Calculated properties

Crystal; Space group; Method; Result
CdGeO₆Zn₃; R3m, No. 160; r²SCAN; "calculated density 6.096 g/cm^3; mean nearest-neighbour distance 1.970 Å; cell length a 3.258 Å; c lattice constant 42.43 Å; mean distance between the germanium site and the 7 closest atoms 2.051 Å"
Al₄InP₃Se₃; Pmm2, No. 25; r²SCAN; "calculated density 3.525 g/cm^3; mean nearest-neighbour distance 2.377 Å; cell length a 3.921 Å; length of lattice vector b 11.77 Å; c lattice constant 5.641 Å; mean distance between the indium site and the 4 closest atoms 2.540 Å"